r2SCAN gives TaW2B6 (R-3m, #166) (remark: doubtful: the cell and its end members may not have kept one structure) an E_mix (ref. TaB2 and WB2, both P6/mmm) of -17.79 meV/atom.